Q: What does r2SCAN give for Sc substituting for Ca (9-fold site) in Ca3Mg2Cu2As4 in P-3m1 (1 in 9)?
A: The lattice constant a is 4.223 Å, the lattice constant c is 14.88 Å, the mean distance from the doped site to its 9 nearest neighbours is 2.986 Å and the change in volume per atom is -1.766 %.

Q: What does r²SCAN+D3(BJ) give for the point defect Se_S (site 3 of 5) in ordered Zr0.2Ti0.8S2 in P-3m1, No. 164 (1 of 30 replaced)?
A: The lattice constant a is 3.468 Å, the lattice constant c is 28.65 Å, the mean distance from the doped site to its 3 nearest neighbours is 2.559 Å and the change in volume per atom is 0.501 %.

Q: What does r2SCAN give for Se substituting for N (site 3 of 5) in Hf3Nb4C2N5 in P1 (1 in 10)?
A: The lattice constant a is 3.198 Å, the lattice constant b is 7.216 Å, the lattice constant c is 8.004 Å, the mean distance from the doped site to its 6 nearest neighbours is 2.522 Å and the change in volume per atom is 5.081 %.

Q: What does r2SCAN give for Y2Pt6P in R-3m?
A: The lattice constant a is 5.629 Å, the lattice constant c is 17.13 Å, the density is 14.62 g/cm³, the mean distance to the nearest neighbour is 2.490 Å and the shortest distance between two atoms is 2.366 Å.

Q: What does r2SCAN give for the point defect F_O (next to 2 Te) in Rb2TeO4 in I4/mmm, No. 139 (1 of 20 replaced)?
A: The lattice constant a is 4.074 Å, the lattice constant c is 14.04 Å, the mean distance from the doped site to its 2 nearest neighbours is 2.265 Å and the change in volume per atom is 3.082 %.

Task: estimate the PBEsol result for SnCuCr4Se8 in I-4m2, No. 119.
Answer: lattice constant a 7.452 Å and lattice constant c 10.54 Å

Task: estimate the r2SCAN result for the point defect Hf_Zr in double perovskite MgLa2ZrO6 (1 of 4 replaced).
Answer: lattice constant a 5.669 Å, lattice constant b 5.778 Å, lattice constant c 9.851 Å, mean distance from the doped site to its 6 nearest neighbours 2.080 Å and change in volume per atom -0.214 %

Task: estimate the r2SCAN result for the point defect Si_Al in TaPt6Al in P4/mmm, No. 123 (1 of 4 replaced).
Answer: lattice constant a 3.934 Å, lattice constant c 7.874 Å, mean distance from the doped site to its 12 nearest neighbours 2.767 Å and change in volume per atom 0.099 %

Task: estimate the PBEsol result for the point defect P_B in LuFe4B in P6/mmm, No. 191 (1 of 6 replaced).
Answer: lattice constant a 4.919 Å, lattice constant c 6.995 Å, mean distance from the doped site to its 6 nearest neighbours 2.178 Å and change in volume per atom 1.393 %

Q: What does r2SCAN give for the point defect Ag_Ge in Heusler FeCo2Ge in Fm-3m, No. 225 (1 of 8 replaced)?
A: The lattice constant a is 5.707 Å, the mean distance from the doped site to its 8 nearest neighbours is 2.561 Å and the change in volume per atom is 0.203 %.

Task: estimate the r2SCAN result for AuPO4 in C2/c, No. 15.
Answer: lattice constant a 7.750 Å, lattice constant b 5.684 Å, lattice constant c 7.747 Å, density 5.731 g/cm³, mean distance to the nearest neighbour 1.616 Å and β of the conventional cell 97.56 °

Q: What does r2SCAN give for the point defect Zn_Ga in Sc4Rh2Ga in R-3m, No. 166 (1 of 4 replaced)?
A: The lattice constant a is 4.590 Å, the lattice constant c is 21.98 Å, the mean distance from the doped site to its 14 nearest neighbours is 2.987 Å and the change in volume per atom is -0.110 %.